Calculated properties

crystal & symmetry & system & expt. & functional & remark & result \\
\hline
Fe6In2SnPb3 & Imm2 & - & - & r²SCAN & not the ground state & mean density of states in a window of roughly ±0.4 eV centred on E_F 0.551 states/eV per atom; spin polarization around the Fermi energy -28.21 %; Hill shear modulus 41.78 GPa; aggregate Young's modulus Y (VRH) 105.0 GPa; largest on-site spin moment 2.737 Bohr magnetons; ΔH_mix relative to Fe3InSn2 (P6/mmm) and Fe3InPb2 (P6/mmm) 6.31 meV/atom \\
Ca2Zn2In & P4/mbm & Pb substituting for In, 1 in 6 & - & r²SCAN & - & mean density of states in a window of roughly ±0.4 eV centred on E_F 0.544 states/eV per atom \\
Na3CrCl6 & P-31c & Se(Cl), 1 out of 24 & - & r²SCAN & doubtful & total magnetization of the cell 11 Bohr magnetons; largest on-site spin moment 2.834 Bohr magnetons \\
delafossite AgInO2 & - & Bi(Ag), 1 out of 7 & undoped AgInO2 (R-3m): band gap 2.0 eV & DFT-LDA & doubtful: the moment doesn't fit the electron count, so bands are partly filled on this k-mesh & computed largest spacing between adjacent energy levels near the Fermi level 0.685 eV; computed ε(lowest unoccupied) − ε(highest occupied) 0.000 eV \\
Ba2YS3 & - & (010) film, ~13 Å thick, indexed on the ordered crystal's axes, outermost S replaced by O & - & GGA-PBEsol & - & mean density of states in a window of roughly ±0.2 eV centred on E_F 0.590 states/eV per atom \\
Ca2RuH6 & Fm-3m & La(Ca), 1 out of 8 & - & HSE & - & computed largest spacing between adjacent energy levels near the Fermi level 3.623 eV; computed ε(lowest unoccupied) − ε(highest occupied) 0.000 eV \\
TiMo3S2Se6 & P3m1 & neutral V(S) (site 1 of 2), 48-atom supercell, referenced to the pure elements & - & HSE & doubtful: it includes the strain energy of another functional's geometry & E_form 3.48 eV \\
Ca4Sn8Bi5Sb3 & Cm & - & - & GGA-PBEsol & doubtful: the k-mesh, or the interpolation on it, may be too coarse & lattice parameter along the a axis 9.513 angstrom; unit cell dimension b 9.092 angstrom; c 13.13 angstrom \\
PtPd2Ag6 & C2/m & Au(Ag) (next to 8 Ag, 1 Pd and 3 Pt), 4.17% Au substitution & - & HSE & - & mean density of states in a window of roughly ±0.4 eV centred on E_F 0.217 states/eV per atom \\
CaPd6In6 & C2/m & neutral Pd(In) (14-fold site), 26 atoms per supercell & - & HSEsol & - & mean density of states in a window of roughly ±0.4 eV centred on E_F 0.377 states/eV per atom \\
Ta2Pd3 & I4/mmm & V substituting for Ta, 1 in 10 & - & r2SCAN+SOC & doubtful: it includes the strain energy of another functional's geometry & ΔE_sub 0.18 eV \\
Fr2PdBr6 & Fm-3m & Co substituting for Pd, 1 in 4 & - & r²SCAN & doubtful & largest on-site spin moment 0.383 Bohr magnetons \\